{"compound": "ScGaN2", "space_group": "P3m1", "system": "at 1.5 GPa", "method": "DFT (LDA)", "me* [m_e]": 0.22}